DFT results

Compound	Space group	Case	Method	Remark	Result
NiPtS2	P-3m1	on the lattice of PdPtS2	PBE+rVV10L	-	density of electronic states g(E) within roughly 0.2 eV on either side of the Fermi level 0.620 states/eV per atom; average Fermi velocity 3.137 10⁵ m/s
B2CS	P3m1	-	rev-vdW-DF2	without LO-TO splitting	highest optical phonon frequency at Γ 973 1/cm
ordered Mg0.5Cd0.5Te	P3m1	under biaxial strain of -0.75% in the (0001) plane	DFT (r2SCAN)	-	directionally averaged hole effective mass (harmonic mean) 0.350 m0
Hg6Si2O7	-	free-standing 2D crystal	DFT (PBE)	-	length of lattice vector a 5.743 Å; unit-cell edge length b 9.775 Å; mean distance to the closest neighbouring atom 1.833 Å; thickness d from the bottommost to the topmost atom 4.406 Å; shortest Hg nearest-neighbour distance 2.105 Å; longest Hg–neighbour distance in the first coordination sphere 2.122 Å
ordered PbSe0.25Te0.75	P3m1	-	WC	-	conduction-band effective mass 0.27 m0
Ti2TaBa3O9	P4/mmm	ε = -4.5% along [100], all other strain components zero	DFT (PBE)	-	mean distance to the closest neighbouring atom 2.135 Å; shortest O nearest-neighbour distance 1.942 Å; longest O–neighbour distance in the first coordination sphere 2.168 Å
CdZnO2	Pmc21	-	B3LYP	-	calculated smallest valence-to-conduction band gap at the same k-point 1.949 eV
TiPtSi2	Pm	-	PET-OMAD-S (machine-learned potential)	-	cell volume per atom 15 A^3/atom